Computed values

## AgInP2Se6 monolayer isostructural with monolayer CuInP2S6, polar-start relaxation, P pointing down
r2SCAN+rVV10 results
remark: not checked against measurements; it has no polar well
distance from 6-fold coordinated silver to the nearest selenium atom: 2.86 Å
largest Ag–Se interatomic distance for Ag with 6 neighbours: 2.87 Å
In–Se bond length at 6-coordinated In: 2.77 Å